DFT results

Task: estimate the DFT-r2SCAN result for Sc3PdAl3Sn2 (space group P-62m).
Answer: colour CIELAB (L*) 76, colour CIELAB (a*) 2, colour CIELAB (b*) 4 and colour CIELAB (C*) 5

Q: What does DFT-r2SCAN give for TaVGaC (space group P-3m1)?
A: The colour CIELAB (L*) is 75, the colour CIELAB (a*) is 2, the colour CIELAB (b*) is -1 and the colour CIELAB (C*) is 3.

Task: estimate the DFT-r2SCAN result for Sc2MgCoC (space group P4/mmm).
Answer: colour CIELAB (L*) 74, colour CIELAB (a*) 2, colour CIELAB (b*) -4 and colour CIELAB (C*) 4

Q: What does DFT-r2SCAN give for CaPt2Sn (space group P63/mmc)?
A: The colour CIELAB (L*) is 78, the colour CIELAB (a*) is -4, the colour CIELAB (b*) is 7 and the colour CIELAB (C*) is 8.

Q: What does DFT-r2SCAN give for SrPdGe (space group P2_1/c)?
A: The colour CIELAB (L*) is 77, the colour CIELAB (a*) is -2, the colour CIELAB (b*) is 7 and the colour CIELAB (C*) is 7.

Task: estimate the DFT-r2SCAN result for La6Ni2Al (space group Immm).
Answer: colour CIELAB (L*) 82, colour CIELAB (a*) 0.00, colour CIELAB (b*) 3 and colour CIELAB (C*) 3

Task: estimate the DFT-r2SCAN result for SrCa2Pd7Pt2 (space group R-3m).
Answer: colour CIELAB (L*) 81, colour CIELAB (a*) 0.00, colour CIELAB (b*) 5 and colour CIELAB (C*) 5

Q: What does DFT-r2SCAN give for TiTaRh2 (space group P4/mmm)?
A: The colour CIELAB (L*) is 79, the colour CIELAB (a*) is 0.00, the colour CIELAB (b*) is 3 and the colour CIELAB (C*) is 3.